According to harmonic transition-state theory on RPBE//rev-vdW-DF2, the surface reaction BH$_{3}$_ads → BH$_{2}$_ads + H_ads on Mo(110) with 7.1 × 10¹⁴ cm⁻² of preadsorbed F (in-plane cell area 1.12 nm²) (remark: the layer rearranges into a higher form than its reference, and a lower one may exist; any barrier to entering the layer is left out) has a log10 of the reaction probability per collision from the gas (300 °C, if the layer doesn't block it) of 0.0.
At the r2SCAN+rVV10 level, the reaction P-O + HF → P-F + H-O of one molecule with one P-O bond in phosphosilicate glass with one P to eight Si (modelled as Si32P4O74) (at one 1.58 Å bond picked for a low transition state, with the attacked P bonded to 4 O, and the leaving O to 2 P at an angle of 132° to the bond) (remark: this method missed its lab check on reaction energies; the glass is a bond-switching model) shows a reaction energy (from the free gas and the empty glass, negative if favourable) of -0.46 eV.
According to rev-vdW-DF2, SiH2 adsorbed on Si-terminated CoSi2(111) (remark: this method missed its lab check) has a formation energy (against SiH4(g) and H2(g)) of -0.78 eV.
At the r2SCAN+rVV10 with HSE06 band edges level, a P interstitial defect ($\mathrm{P_{i}}$) in h-BN (remark: a lower state may be missing; the host's gap may be too narrow) shows a transition level above valence band (+1/0) of 1.92 eV, a transition level below conduction band (+1/0) of 3.59 eV, a transition level above valence band (0/-1) of 2.90 eV, a transition level below conduction band (0/-1) of 2.62 eV, a transition level above valence band (-1/-2) of 4.95 eV and a transition level below conduction band (-1/-2) of 0.57 eV.
At the DFT-LDA level, a rock-salt MgO supercell with 8 of its 16 Mg atoms replaced by Be (lowest-energy config. found, stress = 0, SG P1, pseudocubic a ≤ b ≤ c, single domain, 0 K, const. strain) (remark: the same calculation in r2SCAN+rVV10 missed its lab check; the rock-salt cell is probably only metastable; the rock-salt cell is far from its ideal form; r2SCAN+rVV10 misses the rise in permittivity seen in real (Be,Mg)O films) shows a mean static permittivity of 9.23, a static permittivity along a of 9.57, a static permittivity along b of 9.38 and a static permittivity along c of 8.74.
At the HSE06 on r2SCAN geometries level, a Zn atom (neighbours O at 1.89, 1.92 and 1.96 Å; nearest metal Zn at 2.75 Å; 1.67 Å from the defect) at an O vacancy (charge +1; the missing O was bonded to 1 In and 3 Zn; nearest metals Zn at 1.3 Å, Zn at 1.7 Å, Zn at 2.3 Å, In at 2.6 Å and Zn at 3.3 Å) in amorphous InZnO_x (In/Zn = 1/5) (remark: a learned potential made the glass; it may ionize in a larger cell; this form is never the stable one in HSE06) shows a net s spin on the atom (in its PAW sphere) of 0.048 electrons, a net p spin on the atom (in its PAW sphere) of 0.053 electrons and a net d spin on the atom (in its PAW sphere) of 0.009 electrons.
At the PBE0-D3(BJ)//ωB97X-D3(BJ) level, the formation of the SiH$_{3}$O⁺/O⁻ ion pair (cation rearranged) in electron collisions with free SiH$_{3}$OO molecules (parent molecule: silylperoxyl radical) (remark: not checked against measurements) shows a thermochemical threshold energy at 0 K of 7.58 eV.
According to HSE06 hybrid DFT, Pd4S in P-421c (r2SCAN structure) has a product ρλ of resistivity and mean free path (constant mean free path, along a) of 16.2 ×10⁻¹⁶ Ω m², a product ρλ of resistivity and mean free path (constant mean free path, along c) of 33.6 ×10⁻¹⁶ Ω m² and a product ρλ of resistivity and mean free path (constant mean free path, from the conductivity's mean over directions) of 19.6 ×10⁻¹⁶ Ω m².
According to ωB97M-V//ωB97X-D3(BJ), gaseous MnH(CO)4 (name: tetracarbonylhydridomanganese) has a change in the anion's energy on relaxing from the neutral's geometry of -0.29 eV.
At the HSE06 on r2SCAN+rVV10 geometries level, polar orthorhombic (Pca21) ZrO$_{2}$ with Ce on 6.25% of the cation sites (Zr$_{30}$Ce$_{2}$O$_{64}$ SQS (one configuration), (111) film strained biaxially by -2%, collective polarization reversal, anions crossing the cation planes, Pbcm-mediated) shows a calculated band gap (at the transition state) of 4.10 eV.
At the HSE06 on r2SCAN+rVV10 geometries level, rock salt Al0.75Sc0.25N with Mg on 18.8% of the cation sites and compensating vacancies on 6.25% of the N sites (stress-free, one quasi-random Al27Sc12Mg9N45 cell) (remark: the same calculation in r2SCAN+rVV10 missed its lab check) shows an energy relative to the wurtzite phase of -9.5 meV per formula unit.
According to r2SCAN+rVV10 on rescaled r2SCAN geometries, P trapped at a vacancy of Si in TiSi$_{2}$ in Fddd, #70 (remark: not checked against measurements; a lower, broken-up form of the interstitial isn't counted) has a log10 of the vacancies per host atom needed to trap half of the P (100 °C) of -71.5, a log10 of the vacancies per host atom needed to trap half of the P (400 °C) of -39.4 and a log10 of the vacancies per host atom needed to trap half of the P (800 °C) of -24.6.
At the r2SCAN+rVV10 level, wurtzite AlN with Sc on 25% of the cation sites, with the dopants filling whole columns along c (stress-free, Al36Sc12N48 cell, uniform polarization reversal through the layered hexagonal structure) (remark: not checked against measurements) shows a switching barrier of 137.1 meV per formula unit and an energy of the reversed state relative to the start, with the dopants left in place of 0.0 meV per formula unit.
At the HSE06-D3(BJ)//r2SCAN+rVV10 level, the reaction Si* + F* + HCl(g) → SiCl* + HF(g) at a top Si atom (originally bonded to 3 O and 1 F) on α-cristobalite SiO2(101) with 4.9 F per nm² (1.63 nm² cell) (remark: not checked against measurements) shows a reaction energy of the ligand's uptake of 0.42 eV.
At the DD-PBE0 on HSE06 geometries level, the O-O pair ($\mathrm{O_{i}}$–$\mathrm{O_{i}}$) in cubic In$_{2}$O$_{3}$ (charge +1, spin 1/2, about C1 symmetry, nucleus: In with 6 O at 2.13 to 2.24 Å, 4.89 Å from the atom with the most spin) (remark: the isotropic part lacks core polarization) shows an isotropic ¹¹⁵In hyperfine coupling a of -3.60 MHz and an axial ¹¹⁵In hyperfine coupling b (A∥ = a + 2b) of 0.52 MHz.
According to RPBE-D3(0) on r2SCAN+rVV10 geometries, one F atom + pristine 1L-WS$_{2}$ (1H phase, no substrate) (remark: barely checked against measurements) has a binding energy (at its deepest site, against the free atom, positive if bound) of 1.40 eV and an energy relative to ½ F2 (at its deepest site) of -0.42 eV.